First-principles data

[GGA-PBEsol] rhombohedral V3Mo2 intermetallic in R-3m, no. 166: B_0 = 230 GPa
[PET-MAD-S 1.6 (machine-learned potential)] tetragonal Cu2ZnI4 (copper zinc iodide) in I-42m, no. 121: B_0 = 24 GPa
[SevenNet-0 (machine-learned potential)] Hf5ZrIr4Cu2 in C2/m (remark: doubtful: it relaxed to a cell whose proportions differ from the given one's by over 8%): B_0 = 158 GPa
[GGA-PBEsol] cubic Ca3InO (calcium indium oxide) in Pm-3m, no. 221: B_0 = 53 GPa